Calculated properties

compound  case  functional  remark  isotropic ²³Na hyperfine coupling a [MHz]  axial ²³Na hyperfine coupling b (A∥ = a + 2b) [MHz]
periclase (MgO)  titanium–sodium complex (Ti_Mg–Na_Mg), charge 0, spin 1/2, about Cs symmetry, nucleus: Na with 6 O at 2.19 to 2.24 Å, part of the defect, 2.97 Å from the atom with the most spin  r²SCAN on HSE06 geometries  the isotropic part lacks core polarization  -0.28  0.78